PET-MAD-S 1.6 (machine-learned potential) predicts that Zr4PtIn2Ga in I4mm has a K0 of 98 GPa. r²SCAN gives KTlGe2H6 in Pm an E_f of 0.01 eV/atom.